Calculated properties

With LDA (VWN), we obtain for Rh7Sn (Fm-3m) (remark: doubtful) a N(E) within ~0.2 eV of EF of 0.994 states/eV per atom.